The reaction B-N-H* + AlCl3 → B-N-AlCl2* + HCl (next cycle's ligand exchange; following N-H* + BCl3 → N-BCl2* + HCl and then N-BCl2* + NH3 → N-BCl(NH2)* + HCl and then N-BCl(NH2)* + NH3 → N-B(NH2)2* + HCl; the grafted B is bonded to one NH of the surface) on (0001) face of β-Si3N4 bearing 6.0 NH2 and 6.0 NH per 100 Å² (1.50 nm² supercell) was studied in r²SCAN+rVV10, where its saddle-point distance R(Al···N) of the bond formed in the reaction equals 1.86 Å, its TS bond length of the scissile N-H bond equals 1.26 Å and its TS bond length of the scissile Al-Cl bond equals 3.51 Å.